derived from HSE06, and from the study of a defect (r²SCAN+rVV10, against HSE06's band edges, with one trapped carrier's self-interaction removed) predicts that substitutional As on the Se site (AsSe) in GeSe2O6 (#205) has an energy distance of the dopant acceptor level from the valence or conduction band edge, whichever is closer of 2.60 eV.
derived from HSE06, and from the study of a defect (r²SCAN, against HSE06's band edges) gives substitutional Ca on the La site (CaLa) in La4Ba3O9 (#146) an energy distance of the dopant acceptor level from the valence or conduction band edge, whichever is closer of 0.73 eV.
derived from HSE06, and from the study of a defect (r²SCAN, against HSE06's band edges, with one trapped carrier's self-interaction removed) gives Be on Al's site in ZnAlON (Pca21) an energy distance of the dopant acceptor level from the valence or conduction band edge, whichever is closer of 1.37 eV.
derived from HSE06, and from the study of a defect (r²SCAN, against HSE06's band edges, with one trapped carrier's self-interaction removed) gives substitutional Sn on the Sb site (SnSb) in CsSbSe2 (#15) an energy distance of the dopant acceptor level from the valence or conduction band edge, whichever is closer of 1.12 eV.
derived from HSE06, and from the study of a defect (r²SCAN+rVV10, against HSE06's band edges, with one trapped carrier's self-interaction removed) predicts that Li on Zn's site in CdZnAsI (Pna21) has an energy distance of the dopant acceptor level from the valence or conduction band edge, whichever is closer of 0.64 eV.